formula; theory; average electron effective mass [mₑ]; expt.
chalcopyrite GaCuS2; r2SCAN, without spin-orbit coupling; 0.19; electron mass = 0.13 m_e (phase-shift-difference)